DFT-r2SCAN run on MoK2OF5 [#107] finished: maximum site-projected spin moment = 0.893 Bohr magnetons
HISS run on Co3Pd [P63/mmc] (remark: doubtful: the cells may be in different spin or electronic states, so their differences needn't come from the stated change) finished: maximum site-projected spin moment = 2.093 Bohr magnetons